Computed values

crystal  system  theory  remark  ΔE_coads, both molecules before reaction, negative means bound [eV]  ΔE_rxn from the separated reactants to the adsorbed products, prior to desorption [eV]
low-cristobalite SiO2(101) with 4.9 single silanol groups per square nanometre  reaction O-H* + SiMe3Cl + NH3 → O-SiMe3* + NH3·HCl (first ligand exchange), 1.63 nm² supercell  ωB97M-V//r2SCAN+rVV10 with a CCSD(T) cluster correction  not checked against measurements  -1.19  -1.59